[SevenNet-l3i5 (machine-learned potential)] Ga4AlAsSb4 (space group No. 160), cadmium dopant on an aluminum site, substitution level 1/4: substitution energy = 0.25 eV